Calculated properties

## Nb15MoO41 (C2), (10-1) surface, ending in O over Nb (out of NbO2), O, O (out of NbO), Nb (out of NbO), O, O (out of NbO), O, Nb (out of NbO), O, 2 O (out of NbO2) and Nb
DFT (r2SCAN) results
surface energy: 0.76 J/m²

## SmZn2Al2 (I4/mmm), (001) surface, ending in Sm over Zn
DFT (r2SCAN) results
work function: 2.77 eV